Computed values

Calculations on an O atom (bonded to 1 In and 2 Ga; 3.47 Å from the defect) at interstitial H (charge +1; as a hydroxyl; nearest metals Ga at 2.6 Å, In at 2.8 Å, Ga at 2.9 Å, Zn at 3.0 Å and Zn at 3.4 Å) in InGaZnO4 in a low-density amorphous state at 4.75 g/cm³ with r²SCAN (remark: such values missed their lab check; a learned potential made the glass) yield a ¹⁷O quadrupolar coupling constant C_Q of 5.66 MHz and an EFG asymmetry parameter η of 0.55. Calculations on a surface O atom (bonded to 3 Si; 3.6 Å below the adsorbate-free surface's top heavy atom) beside intact adsorbed BF3 on dried amorphous SiO2, with strained, exposed Si and 1.4 free OH per nm² (coverage 0.69 per nm²) with r2SCAN+rVV10 (remark: one small patch, and a learned potential made the glass; the surface is metastable, as it has a lower form; at best metastable, as a reacted form is lower) yield a d_min(O–Si) of 1.73 Å and a length of the longest oxygen–silicon bond of 1.93 Å. With HSE06 ΔSCF on r2SCAN+rVV10 geometries, we obtain for a Si atom (in SiH3; bonded to 3 H, and to Si of the surface; one of 2 alike) of reacted Si2H6 (split into 2 × SiH3 (on Si)) on bare Si(100), with buckled dimers (p(2×2)) (coverage 0.85 per nm²) (remark: not checked against measurements; other products may be lower) a ΔBE(Si 2p3/2) vs. Si bonded to 3 H and Si in Si2H6(g) of -1.66 eV. Calculations on the reaction HfCp(NMe2)3 → C11H22HfN3* + H* (by C-H scission; HfCp(NMe2)3 = (cyclopentadienyl)tris(dimethylamido)hafnium) at a full inhibitor layer of butanethiol (bound by BuSH → C4H9S* + ½ H2; 5.7 per nm²), less one molecule per cell, on pristine Ru(0001) (1.57 nm² surface unit cell) with r2SCAN+rVV10 (remark: an unconfirmed saddle) yield a Bader charge of the reacting Ru atom at the transition state of 0.05 e, a Bader charge of the reacting C atom at the transition state of 0.55 e and a Bader charge of the reacting H atom at the transition state of -0.20 e.